Calculated properties

* monoclinic MoTe2O7 (010) surface [P2_1/c], top layer O, then O, Te, O and MoO, from the bulk band edges: HSE06 electron affinity 4.52 eV
* CaFe2O4-type SrSc2O4 (001) surface, top layer O, then SrO, from the bulk band edges: r2SCAN electron affinity 1.64 eV
* tetragonal SrZnSbF (101) surface [P4/nmm], top layer Sb, then ZnF, from the bulk band edges: HSE06 electron affinity 3.83 eV
* cubic Ga4As3P (100) surface [P-43m], top layer half a plane of Ga, then 2 As, from the bulk band edges: r2SCAN electron affinity 3.53 eV
* rhombohedral CrBr3 (0001) surface, top layer 3 Br, then 2 Cr, from the bulk band edges: r2SCAN+U+rVV10 electron affinity 4.96 eV
* monoclinic Mo8O23 (001) surface [P2/c], top layer half a plane of O, then MoO, half a plane of O and 2 O, from the bulk band edges: HSE06 electron affinity 6.19 eV
* monoclinic SrMgP3O2N5 (10-1) surface [P2_1/c], top layer P, then 2 N, O, SrMgN, P2O, 2 N, 2 N, P2O, SrMgN, O, 2 N, P, P, 2 N, O, SrMgN and P2O, from the bulk band edges: r2SCAN electron affinity 0.99 eV
* monoclinic SiP2O7 [P21/c], (001) surface, ending in O over O, from the bulk band edges: HSE06 electron affinity 3.38 eV
* monoclinic MnSeO3 (001) surface [P2_1/c], top layer MnO, then O, from the bulk band edges: r2SCAN+U electron affinity 2.17 eV
* monoclinic Sr3CuIrO6 (010) surface [C2/c], top layer Sr2O2, then Sr, from the bulk band edges: HSE06 electron affinity 1.60 eV
* CuAlSeS [Cc], (110) surface, ending in S over Al, S and Al, from the bulk band edges: r2SCAN electron affinity 3.61 eV
* trigonal SrRu2O6 (10-11) surface [P-31m], top layer 2 O, then Ru, from the bulk band edges: HSE06 electron affinity 4.78 eV
* rhombohedral HfS2 (0001) surface [R-3m], top layer S, then Hf, from the bulk band edges: HSE06 electron affinity 5.15 eV
* NiNb2O6 [Pbcn], (010) surface, ending in 6 O over Ni, from the bulk band edges: HSE06 electron affinity 4.77 eV
* orthorhombic LiCaSb (001) surface [Pnma], top layer Li, then Sb, from the bulk band edges: r2SCAN electron affinity 1.73 eV
* Li2BeSiO4 [Pc], (011) surface, ending in half a plane of Li over LiO, from the bulk band edges: HSE06 electron affinity -0.69 eV